Computed values

r²SCAN run on YScMg4 in Immm finished: avg. Bader charge (Y) = 0.71 e, avg. Bader charge (Sc) = 0.37 e
r2SCAN+rVV10 run on PdAu4Bi10 in R-3m finished: C11 = 90.5 GPa, C12 = 68.8 GPa, C13 = 73.9 GPa, C33 = 88.6 GPa, C44 = 16.4 GPa, C14 = 9.6 GPa